At the DFT (PBEsol) level, the band of the scissor of NH2 bonded to Ga (mixed with the antisymmetric deformation of NH3 bonded to Ga; the highest in wavenumber of 4 such; one mode per cell) on GaN(0001) with a full mixed monolayer on the first-layer Ga atoms (75% NH₂, 25% NH₃) (computational cell 1.0 nm² in area) (remark: not checked against measurements; the slab has an unscreened polarization field; rough, from few k-points) shows an IR band intensity per simulation cell (sum over both field directions parallel to the surface) of 0.0 km/mol. At the HSE06 hybrid DFT level, V(Al)–N(O) in corundum (Al₂O₃) (energetically preferred configuration in each charge state) (remark: the supercell may bias an open shell's anisotropy; not checked against measurements) shows a change in charged-state formation energy at EF = VBM, q = -1, hydrostatic ΔV/V = -1.5% of 90 meV, a change in charged-state formation energy at EF = VBM, q = -1, hydrostatic ΔV/V = +1.5% of -105 meV, a ΔE_form (-2% biaxial strain, (001) plane, q = -1, EF at VBM) of 114 meV, a ΔE_form (+2% biaxial strain, (001) plane, q = -1, EF at VBM) of -474 meV, a change in defect formation energy at -1% strain under uniaxial stress along [100] for charge state -1, most favorable orientation, Fermi level at the VBM of -33 meV and a change in defect formation energy at +1% strain under uniaxial stress along [100] for charge state -1, most favorable orientation, Fermi level at the VBM of -113 meV. According to PBEsol on HSE06 geometries, the model's 4 Si atoms bonded to three O and one N in the amorphous SiO2 in a stack of 4H-SiC substrate with its polar faces covered by nitrided SiO₂ (remark: atoms' shifts narrowly missed their lab check; one small model of the interface; the frozen core made Si's shifts 12% too large in test molecules; includes this model's interface dipole) has a mean initial-state Si 2p binding-energy shift (relative to the mean line inside the 4H-SiC) of 0.87 eV, a lowest initial-state Si 2p binding-energy shift (relative to the mean line inside the 4H-SiC) of 0.67 eV and a highest initial-state Si 2p binding-energy shift (relative to the mean line inside the 4H-SiC) of 1.08 eV. At the PBEsol on HSE06 geometries level, N(Si)–C(Si) in Si (charge 0, spin 1/2, about C3v symmetry, nucleus: N with 3 Si at 1.83 Å, part of the defect, 3.56 Å from the atom with the most spin) (remark: sensitive to the k-mesh; rough, as it's sensitive to the k-mesh) shows an a_iso(¹⁴N) of 8.38 MHz and an axial part b of the ¹⁴N hyperfine interaction (A∥ = a_iso + 2b) of 0.13 MHz.